[r²SCAN] Sn2Si5C2Ge5 (R3m), +2% uniaxial deformation along [0001], cell otherwise fixed: density of states within about 0.4 eV of the Fermi energy = 0.102 states/eV per atom
[r2SCANh+SOC] CdZnO2 (P-4m2): calculated band-gap energy = 1.1 eV
[LDA] Al2PAs (P-4m2), lattice parameters set to Ga2PAs values (remark: doubtful): CBM effective mass = 0.32 m_e
[PET-OMat-S (machine-learned potential)] BaSrMgReO6 (F-43m): polycrystalline longitudinal sound velocity = 5.725 km s⁻¹, polycrystalline transverse sound velocity = 3.200 km s⁻¹, Debye characteristic temperature from elastic data = 448.8 K
[GGA-PBEsol] FeF2 (P42/mnm), +2% uniaxial strain along [110], other dimensions held (remark: not the ground state): ⟨d_NN⟩ = 2.037 Å, d_min(Fe–first shell) = 2.018 Å, longest Fe bond length in the first coordination shell = 2.093 Å
[r²SCAN] Cd2AuAg (Fm-3m): ΔH_f = -0.2 eV per atom
[GGA-PBEsol] Al8P7As (Cm), +1% (010) biaxial strain: a = 13.48 Å, cell parameter along the b axis = 3.849 Å, unit cell dimension c = 13.54 Å, density = 2.434 g/cm^3, ⟨d_NN⟩ = 2.329 Å, d_min(Al–first shell) = 2.389 Å
[GGA-PBEsol] Ge2STe (Pm), +2% (001) biaxial strain (remark: doubtful: the gap is so narrow that the bands may be crossed or inverted): calculated smallest valence-to-conduction band gap at the same k-point = 0.080 eV